Calculated properties

orthorhombic CaPbCuO3 in #44, at a pressure of 2.5 GPa / PET-OMat-S (machine-learned potential) / atomic volume 13.9 Å³ per atom
tetragonal RuCoIr2Si8 in #99 / MACE-MPA-0 (machine-learned potential) / atomic volume 14.9 Å³ per atom